Computed values

| Compound | Symmetry | System | Method | Remark | Result | measured |
|---|---|---|---|---|---|---|
| SiC | Amm2 | (010) surface, 9.4 Å film | HISS | - | theoretical band gap 0.00 eV | bulk SiC (4H, P63mc): band gap = 3.26 eV (300 K) |
| (110) Ca8Sr4Ba surface | C2/m | 5.2 Å thick film | PBEsol | - | specific surface energy 0.48 J m-2 | - |
| Ni2Sn3 | - | (0001) film, about 12 Å thick, with Ge for the outermost Sn | HSE12s | - | theoretical band gap 0.00 eV | - |
| (010) Sn2CuAs3 surface | Cc | 12.4 Å thick film | HSE06 | doubtful: so small a gap may close between the k-points | theoretical band gap 0.09 eV | - |
| (100) Ga2In3Te5 surface | C2/m | 10.9 Å thick film | LDA | doubtful: it includes the strain energy of another functional's geometry | specific surface energy 0.52 J m-2 | - |
| Nb3Ti2Ge3 | P6_3/mcm | Sc_Ti defect, site fraction 1/8 | HSE06 | doubtful: the cells may differ in a second way, such as a distortion that only some of them made, so their differences needn't come from the stated change | electronic density of states near the Fermi level (within about 0.4 eV) 0.538 states/eV per atom | - |
| InGa4AsSb4 | Imm2 | (100) surface, 4.3 Å film | PBEsol | - | electron affinity χ 3.84 eV | - |
| La3As2S | P-3m1 | - | HSE06 | - | theoretical band gap 0.00 eV | - |
| IrSn4 | Ccce | (010) surface, 11.5 Å film | r2SCAN | - | electron work function 4.47 eV | - |
| (010) InZr4Sc surface | Cmmm | 14.1 Å thick film | HISS | doubtful: it includes the strain energy of another functional's geometry | specific surface energy 2.28 J m-2 | - |
| (111) Pd3Eu surface | Pm-3m | 7.1 Å thick film | PBEsol | doubtful | electronic density of states near the Fermi level (within about 0.2 eV) 2.745 states/eV per atom | - |
| SnTiSr2O6 | Fm-3m | - | LDA | doubtful: it includes the strain energy of another functional's geometry | formation energy from the elements -3.05 eV per atom | - |